Calculations on the band of the Si-O stretch of OH bonded to Si (5 modes per cell) at the reacting site before the step O-H* + SiMe3(NMe2) → O-SiMe3* + HNMe2 on Si(111)–OH at 100% coverage of the Si atop sites (1.2 nm² per periodic cell) with GGA-PBEsol (remark: not checked against measurements; an idealized termination) yield an infrared intensity (per cell, field normal to the surface) of 210 km/mol.
Calculations on a Zn atom (bonded to 4 O; 3.33 Å from the defect) at an O vacancy (charge +2; the missing O was bonded to 4 Zn; nearest metals Zn at 1.9 Å, Zn at 2.1 Å, Zn at 2.4 Å, Zn at 2.9 Å and Zn at 2.9 Å) in amorphous In-Zn mixed oxide with a molar In-to-Zn ratio of 1:3 with HSE06 on r2SCAN geometries (remark: such values missed their lab check; a learned potential made the glass) yield a quadrupole coupling C_Q of ⁶⁷Zn of -6.7 MHz.
With GGA-PBEsol, we obtain for the band of the Al-O stretch of O bonded to Al and Mo (mixed with the antisymmetric Al-O stretch of O bonded to three Al; one mode per cell) at the reacting site after the step MoO2Cl2 → MoOCl2* + O* on bare (111)-oriented Al (1.1 nm² per periodic cell) (remark: the product may have lower forms) a mean length of the stretching bonds of 1.806 Å.
With PBEsol ΔSCF on HSE06 geometries, we obtain for a C atom (bonded to 1 C at 1.34 Å and 3 Si at 1.96 to 1.99 Å; bonded to the added C; 0.2 Å into the 4H-SiC from the interface) at interstitial C (charge +1; spin moment 1 μB; 1.1 Å into the amorphous SiO2 from the interface) in a stack of SiO2/4H-SiC(1-100) (remark: atoms' shifts narrowly missed their lab check; one small model of the interface; the mean of any spin-split line; includes a wider rearrangement of the stack; atoms move off their sites) a core-level C 1s binding-energy shift (relative to the same atom without the defect) of 1.12 eV.
With G₀W₀@r2SCAN + r2SCAN relaxation energies, we obtain for B at the S position in Zn4SeS3 (#215) (atomically ordered alloy) (remark: a charge may not be stable; an unsure finite-size correction; the host's gap may be too narrow; not converged with the cell's size; not checked against measurements) a transition level above valence band (+5/+3) of 0.22 eV.
With PBEsol on r2SCAN+rVV10 geometries, we obtain for a rock-salt CaO supercell with 8 of its 16 Ca atoms replaced by Sr (one SQS supercell relaxed to zero stress, P1 symmetry, pseudocubic a ≤ b ≤ c) (remark: not checked against measurements) a mean Born effective charge of Sr along a of 2.46 e, a mean Born effective charge of Sr along b of 2.48 e, a mean Born effective charge of Sr along c of 2.48 e, a mean Born effective charge of Ca along a of 2.36 e, a mean Born effective charge of Ca along b of 2.35 e and a mean Born effective charge of Ca along c of 2.35 e.
With GGA-PBEsol, we obtain for the band of the bend of OH bonded to Si (mixed with the Si-O stretch of OH bonded to Si; motion of the slab's own bonds; 2 modes per cell) at the reacting site before the step O-H* + SiPh(OMe)3 → O-SiPh(OMe)2* + MeOH on OH-terminated α-cristobalite SiO2(101) with 4.9 single Si-OH groups per nm² (1.6 nm² per periodic cell) (remark: not checked against measurements) an infrared intensity (per cell, field normal to the surface) of 23 km/mol.
With HSE06 hybrid DFT, we obtain for a pair made of Cu at the Ga position and Sn at the Ga position in gallium monoarsenide (GaAs) (ground-state configuration in each charge state) a change in formation energy at a hydrostatic volume change of -1.5% (charge 0) of 41 meV, a change in formation energy at a hydrostatic volume change of +1.5% (charge 0) of -41 meV, a change in formation energy at -2% biaxial strain in the (001) plane in the most favourable orientation (charge 0) of -20 meV, a change in formation energy at +2% biaxial strain in the (001) plane in the most favourable orientation (charge 0) of -166 meV, a change in formation energy at -1% strain under uniaxial stress along [110] in the most favourable orientation (charge 0) of -38 meV and a change in formation energy at +1% strain under uniaxial stress along [110] in the most favourable orientation (charge 0) of -43 meV.
With RPBE on rescaled PBEsol geometries, we obtain for a freestanding 1.13 nm (111) film of platinum (Pt) (#225) (thickness: 5 atomic layers, adsorbate: O (ordered, top side only), coverage: 7.5 atoms/nm²) (remark: not checked against measurements) an adsorption energy per O atom (against ½ O2, negative if bound, without zero-point energy) of -0.68 eV.
Calculations on the aqueous oxidation of the Si-Si bond of SiH2(OH)-SiF3 (a cluster model of silicon) by HO2⁻ (3 further explicit waters, etchant at 1 mol/L, multistep oxidation) with DLPNO-CCSD(T)/CBS//B3LYP-D4 plus ωB97M-V/SMD solvation (remark: this method missed its lab check; counts from a minimum that may not be reached) yield a Gibbs energy barrier at 25 °C (largest rise from the reactants or any minimum reached first, even off the path) of 67.4 kJ/mol and a log10 of the Eyring rate per bond in s⁻¹ (25 °C, 1 mol/L of etchant) of 1.0.
With ωB97M-V/SMD//B3LYP-D4 with no outer waters, we obtain for the [Sn(NO3)2(H2O)2] species in an aqueous medium (roughly pentagonal pyramidal, singlet, ligand bound by 4 O; ligand, in any protonation state: nitrate) a HOMO energy of -10.234 eV, a LUMO energy (may be a diffuse state) of 0.393 eV, a continuum solvation energy of -121.6 kJ/mol and a dipole moment of 12.07 D.
With LAK on r2SCAN geometries, we obtain for an O atom (bonded to 3 Ga at 1.86 to 1.95 Å) in amorphous Ga-Zn mixed oxide with a molar Ga-to-Zn ratio of 5:1 (pristine, quenched model 7) (remark: such values missed their lab check; a learned potential made the glass) a quadrupole coupling C_Q of ¹⁷O of 5.97 MHz.
Calculations on an In atom (bonded to 5 O; 3.42 Å from the defect) at interstitial H (charge -1; as H on metal; nearest metals Ga at 1.6 Å, In at 2.5 Å, In at 2.8 Å, In at 3.0 Å and Ga at 3.2 Å) in amorphous In-Ga mixed oxide with a molar In-to-Ga ratio of 2:1 with r2SCAN meta-GGA (remark: such values missed their lab check, which had only other elements; a learned potential made the glass; usually not the lowest form at this charge) yield a quadrupole coupling C_Q of ¹¹⁵In of -126 MHz and a field-gradient asymmetry η of 0.85.
Calculations on a pair made of Li at the Zn position and Mg at the Zn position in indium gallium zinc oxide (InGaZnO4) (#10) (Ga and Zn ordered in rows, charge +1, spin 1, about Cs symmetry, nucleus: Ga with 5 O at 1.87 to 2.12 Å, 1.92 Å from the atom with the most spin, mean of 2 alike) with PBEsol on HSE06 geometries yield a quadrupole coupling eQVzz/h of ⁶⁹Ga of 6.08 MHz and a net spin on the atom (in its Voronoi cell) of -0.007 electrons.
With DD-r2SCAN + one-dimensional multiphonon theory with HSE06 coupling, we obtain for Zn at the Ga position in beta-gallium sesquioxide (#12) (4-fold O-coordinated Ga site, mean distance 1.84 Å, total magnetic moment 1 μB for q = 0 and 0 μB for q = -1, metastable configuration for q = -1) (remark: the host also self-traps holes; from an extrapolated curve; near or past the s-wave limit, so it only shows fast capture; such values missed their lab check badly, and real capture can be far faster) a direct multiphonon capture cross-section at 300 K (hole capture at charge -1) of 1.2e-14 cm².
Calculations on a pair made of Li at the Ga position and P at the N position in gallium mononitride (GaN) (charge +1, spin 1/2, about C1 symmetry, nucleus: Ga with 3 N at 1.92 to 1.95 Å and 1 P at 2.33 Å, 2.33 Å from the atom with the most spin, mean of 2 alike) with HSE06 hybrid DFT (remark: this charge is never the stable one; the isotropic part lacks core polarization) yield a principal ⁶⁹Ga hyperfine value (smallest in size) of -2.28 MHz, a principal ⁶⁹Ga hyperfine value (middle in size) of -3.04 MHz and a principal ⁶⁹Ga hyperfine value (largest in size) of 32.5 MHz.